{"compound": "tetragonal CaMn2Sn2", "space_group": "I4/mmm", "method": "PBEsol+DMFT", "long-time d-shell moment in the paramagnet (maximum over sites) [μB]": 3.357, "largest instantaneous d-shell magnetic moment [μB]": 3.531}